Calculated properties

Calculations on La substituting for Mg (site 1 of 2) in MgCd2ZnO4 (space group Cm) (1 in 4) with PBEsol+D3(BJ) (remark: doubtful: it includes the strain energy of another functional's geometry) yield a ΔE_sub of -1.80 eV. Calculations on a Ti-for-Sc substitution in tetragonal Rh2ScZr (space group P4/mmm, No. 123) (1 in 8) with PET-OMAD-S (machine-learned potential) yield a ΔE_sub of 0.73 eV.